Simulation summary

Formula & System & Method & Remark & Mean effective co-ordination number of scandium & Mean distance from Sc to its bonded neighbours [Å] & Average Bader charge of Sc [e] & min. Sc–Sc pair distance [Å] & Shortest Sc–V_O distance [Å] & avg. bond-vector change (far from dopants) [Å] \\
\hline
slab model of the tetragonal Hf0.5Zr0.5O2 (101) surface (P42/nmc, free-standing, 6 cation layers) & indexed on a 3.6 × 3.6 × 5.2 Å cell, Hf and Zr in alternate planes, bare, doped with 2 Sc for Hf and 1 O vacancy per 45 Å² cell, dopants in the middle layers & r²SCAN+rVV10 & not checked against measurements; the doped film is only metastable & 6.6 & 2.195 & 2.14 & 3.51 & 4.20 & 0.12 \\
a free-standing (110) film of 6 cation layers cut from rutile (P42/mnm) TiO2 & 2×1 cell, bare, doped with 2 Sc for Ti and 1 O vacancy per 38 Å² cell, dopants in the middle layers & r²SCAN+rVV10 & not checked against measurements & 5.65 & 2.083 & 2.12 & 4.34 & 3.44 & 0.03 \\
a free-standing (001) film of 6 cation layers cut from polar orthorhombic (Pca21) ZrO2 & polar axis c, 1×2 cell, with 2 × (OH⁻ added on the positive face and H⁺ added on the negative face), doped with 2 Sc for Zr and 1 O vacancy per 53 Å² cell, dopants in the outermost cation layer at the polarization's negative face & r²SCAN+rVV10 & not checked against measurements & 4.85 & 2.063 & 2.08 & 3.75 & 2.28 & 0.01 \\